Calculated properties

## polar orthorhombic (Pca21) Hf0.5Zr0.5O2 with Al on 6.25% of the cation sites, Ti on 3.12% of the cation sites and compensating vacancies on 1.56% of the O sites, stress-free, one quasi-random Zr15Hf14Al2TiO63 cell, uniform polarization reversal with oxygen crossing the cation planes, through Pbcm
HSE06 on r²SCAN+rVV10 geometries results
remark: not checked against measurements
polarisation switching barrier: 169.7 meV per formula unit

## polar orthorhombic HfO₂ (space group 29) with cation-site Sc at 6.25% and compensating O vacancies on 1.56% of the O sublattice, (111) film biaxially strained by -2%, one Hf₃₀Sc₂O₆₃ SQS, P reversal in 32 f.u., lowest path found, path unconstrained
DFT (r2SCAN) results
remark: not checked against measurements
polarisation switching barrier: 33.6 meV per formula unit

## wurtzite Al0.75Sc0.25N with O on 6.25% of the anion sites and compensating vacancies on 2.08% of the cation sites, (0001) film at +3% biaxial strain, one quasi-random Al35Sc12N45O3 cell, lowest unconstrained path found for polarization reversal in 48 formula units
r²SCAN+rVV10 results
remark: not checked against measurements
polarisation switching barrier: 52.2 meV per formula unit

## polar orthorhombic Hf₀.₅Zr₀.₅O₂ (space group 29) with cation-site Ho at 6.25% and compensating O vacancies on 1.56% of the O sublattice, stress-free boundary conditions, one quasirandom Hf₁₅Zr₁₅Ho₂O₆₃ simulation cell, whole-cell polarization switching that swaps polar and spacer layers
DFT (LDA) results
remark: not checked against measurements
polarisation switching barrier: 42.8 meV per formula unit
reaction energy of polarization switching, E_final − E_initial, without dopant rearrangement: 17.7 meV per formula unit
Ps along c (ΔP/2): 51.3 μC cm⁻²

## polar Pca2₁ ZrO₂ with cation-site fractions of 6.25% Ge and 6.25% Ti, no applied stress, one quasirandom Zr₂₈Ge₂Ti₂O₆₄ supercell, lowest-energy route found for polarity inversion of 32 f.u., path unconstrained
DFT (LDA) results
remark: not checked against measurements; the polar phase is strongly distorted; the path passes a structure below both polar states
polarisation switching barrier: 5.0 meV per formula unit

## polar orthorhombic HfO₂ (space group 29) with cation-site La at 6.25% and compensating O vacancies on 1.56% of the O sublattice, (111) layer under equibiaxial strain of -3%, one Hf₃₀La₂O₆₃ special quasi-random cell, domain-wall-free switching through Pbcm with oxygen displaced across the cation layers
HSE06 on r²SCAN+rVV10 geometries results
remark: not checked against measurements
polarisation switching barrier: 152.7 meV per formula unit

## polar Pca2₁ HfO₂ with cation-site fractions of 3.12% Sc and 3.12% V, unstressed, one Hf₃₀ScVO₆₄ SQS, uniform polarization inversion, polar → tetragonal → reversed polar
DFT (LDA) results
remark: not checked against measurements
polarisation switching barrier: 57.1 meV per formula unit
reaction energy of polarization switching, E_final − E_initial, without dopant rearrangement: -0.5 meV per formula unit
Ps along c (ΔP/2): 54.6 μC cm⁻²

## wurtzite Zn0.67Mg0.33O with Na on 8.33% of the cation sites and compensating vacancies on 4.17% of the O sites, stress-free, one quasi-random Zn28Mg16Na4O46 cell, uniform polarization reversal through the layered hexagonal structure
DFT-PBEsol results
remark: not checked against measurements
polarisation switching barrier: 53.4 meV per formula unit
reaction energy of polarization switching, E_final − E_initial, without dopant rearrangement: 12.0 meV per formula unit
Ps along c (ΔP/2): 73.0 μC cm⁻²